Calculations on a neutral Mo vacancy (12-fold site) in WMo (space group R3) (32-atom cell, Mo-rich) with r2SCAN+SOC yield a formation energy of 3.78 eV.

Calculations on neutral selenium on the indium site (Se$_\text{In}$) in a sheet of InSb$_2$Se (36-atom simulation cell, with respect to the elemental phases) with r2SCAN meta-GGA yield a formation energy of 1.84 eV.

Calculations on neutral tungsten on the molybdenum site (W$_\text{Mo}$) in TaW$_2$Mo (space group Imm2, No. 44) (36-atom simulation cell, with respect to the elemental phases) with DFT (PBEsol) yield a formation energy of 0.03 eV.

Calculations on neutral niobium on the aluminum site (Nb$_\text{Al}$) in AlNbO$_4$ (space group P2/c, No. 13) (48-atom simulation cell, with respect to the elemental phases) with DFT (PBEsol) yield a formation energy of 2.62 eV.